Simulation summary

the gas-phase dissociation TaOBr → TaO + Br by ωB97M-V//ωB97X-D3(BJ) (remark: not checked against measurements; a ground state's spin is unsure) => BDE at 0 K 3.53 eV
the gas-phase dissociation Ir(NH2)3 → Ir(NH2)2 + NH2 by CCSD(T)//ωB97X-D3(BJ) (remark: not checked against measurements; includes a large, rough spin-orbit shift) => BDE at 0 K 3.35 eV
SiHClI + F channel of gas-phase SiHFClI dissociation by B2GP-PLYP-D3(BJ)//ωB97X-D3(BJ) (remark: not checked against measurements) => BDE at 0 K 6.41 eV
reaction Ru(CO)(PH₃)(g) → Ru(CO)(g) + PH₃(g) by B2GP-PLYP-D3(BJ)//ωB97X-D3(BJ) (remark: not checked against measurements; a ground state's spin is unsure) => BDE at 0 K 1.38 eV
gas-phase dissociation RhCp(C2H4)(CO) → RhCp(CO) + C2H4 by PBE0-D3(BJ)//ωB97X-D3(BJ) (remark: not checked against measurements; a ground state's spin is unsure) => BDE at 0 K 2.07 eV
gas-phase dissociation SnMe3(NCO) → SnMe3 + NCO by B2GP-PLYP-D3(BJ)//ωB97X-D3(BJ) (remark: not checked against measurements) => BDE at 0 K 4.33 eV
C₂F + H channel of gas-phase C₂HF dissociation, parent molecule: fluoroacetylene by PBE0-D3(BJ)//ωB97X-D3(BJ) (remark: not checked against measurements) => BDE at 0 K 5.60 eV
gas-phase dissociation Ta(NtBu)Cl3 → Ta(NtBu)Cl2 + Cl by ωB97M-V//ωB97X-D3(BJ) (remark: not checked against measurements) => BDE at 0 K 4.89 eV
gas-phase dissociation SeMe(vinyl) → SeMe + C2H3 by B2GP-PLYP-D3(BJ)//ωB97X-D3(BJ) (remark: not checked against measurements) => BDE at 0 K 3.10 eV
the gas-phase dissociation SiPh → Si + Ph by CCSD(T)//ωB97X-D3(BJ) (remark: not checked against measurements) => BDE at 0 K 3.54 eV
reaction Pt(CO)₃(PH₃)(g) → Pt(CO)₃(g) + PH₃(g) by B2GP-PLYP-D3(BJ)//ωB97X-D3(BJ) (remark: not checked against measurements) => BDE at 0 K 0.83 eV
InCl₂(PH₃) + Cl channel of gas-phase InCl₃(PH₃) dissociation by PBE0-D3(BJ)//ωB97X-D3(BJ) (remark: not checked against measurements) => BDE at 0 K 3.85 eV
gas-phase dissociation Se(OH)(OEt) → Se(OH) + OEt by PBE0-D3(BJ)//ωB97X-D3(BJ) (remark: not checked against measurements; a structure keeps a stray imaginary mode) => BDE at 0 K 2.28 eV
gas-phase dissociation InBr3(SMe2) → InBr3 + Me2S by r²SCAN-D4//ωB97X-D3(BJ) (remark: not checked against measurements) => BDE at 0 K 1.11 eV
the gas-phase dissociation Cr(PF3)3 → Cr(PF3)2 + PF3 by ωB97M-V//ωB97X-D3(BJ) (remark: not checked against measurements; a ground state's spin is unsure) => BDE at 0 K 0.94 eV
gas-phase dissociation SiEt(NMe2)2 → SiEt(NMe2) + NMe2 by B2GP-PLYP-D3(BJ)//ωB97X-D3(BJ) (remark: not checked against measurements) => BDE at 0 K 2.28 eV
MoBr₄ + Br channel of gas-phase MoBr₅ dissociation by r²SCAN-D4//ωB97X-D3(BJ) (remark: not checked against measurements) => BDE at 0 K 1.42 eV
the gas-phase dissociation SiHMe2Cl → SiMe2Cl + H by PBE0-D3(BJ)//ωB97X-D3(BJ) (remark: not checked against measurements) => BDE at 0 K 3.76 eV
gas-phase dissociation InMe3(OH2) → InMe2(OH2) + CH3 by r²SCAN-D4//ωB97X-D3(BJ) (remark: not checked against measurements) => BDE at 0 K 2.51 eV
the gas-phase dissociation SiF(OMe)2 → SiF(OMe) + OCH3 by ωB97M-V//ωB97X-D3(BJ) (remark: not checked against measurements) => BDE at 0 K 2.57 eV
SnF₃(PH₃) + F channel of gas-phase SnF₄(PH₃) dissociation by r²SCAN-D4//ωB97X-D3(BJ) (remark: not checked against measurements) => BDE at 0 K 4.64 eV
the gas-phase dissociation Hf(MeCp)2(OMe) → Hf(MeCp)2 + OCH3 by PBE0-D3(BJ)//ωB97X-D3(BJ) (remark: not checked against measurements; a ground state's spin is unsure) => BDE at 0 K 4.88 eV
gas-phase dissociation VO(OMe)2 → V(OMe)2 + O by PBE0-D3(BJ)//ωB97X-D3(BJ) (remark: not checked against measurements) => BDE at 0 K 5.68 eV
GeH(NH₂)₂ + H channel of gas-phase GeH₂(NH₂)₂ dissociation by PBE0-D3(BJ)//ωB97X-D3(BJ) (remark: not checked against measurements) => BDE at 0 K 3.29 eV
gas-phase dissociation Ge(OMe)3 → Ge(OMe)2 + OCH3 by B2GP-PLYP-D3(BJ)//ωB97X-D3(BJ) (remark: not checked against measurements) => BDE at 0 K 1.52 eV
the gas-phase dissociation B(OEt)2 → B(OEt) + OEt by PBE0-D3(BJ)//ωB97X-D3(BJ) (remark: not checked against measurements; a structure keeps a stray imaginary mode) => BDE at 0 K 3.67 eV
gas-phase dissociation MeCpH → C5H5 (SMILES [C]1=CC=CC1) + CH3, parent molecule: 1-methylcyclopentadiene by CCSD(T)//ωB97X-D3(BJ) (remark: not checked against measurements) => BDE at 0 K 4.57 eV
gas-phase dissociation SnH(OMe)2 → SnH(OMe) + OCH3 by B2GP-PLYP-D3(BJ)//ωB97X-D3(BJ) (remark: not checked against measurements) => BDE at 0 K 1.75 eV
reaction VCl₃(NCO)(g) → VCl₃(g) + NCO(g) by B2GP-PLYP-D3(BJ)//ωB97X-D3(BJ) (remark: not checked against measurements) => BDE at 0 K 3.62 eV
Si(NH₂)₃ + Cl channel of gas-phase SiCl(NH₂)₃ dissociation by ωB97M-V//ωB97X-D3(BJ) (remark: not checked against measurements) => BDE at 0 K 5.20 eV
gas-phase dissociation GeMe3(OMe) → GeMe2(OMe) + CH3 by ωB97M-V//ωB97X-D3(BJ) (remark: not checked against measurements) => BDE at 0 K 3.41 eV
gas-phase dissociation AsMe2(NHMe) → AsMe2 + NHMe by ωB97M-V//ωB97X-D3(BJ) (remark: not checked against measurements) => BDE at 0 K 2.65 eV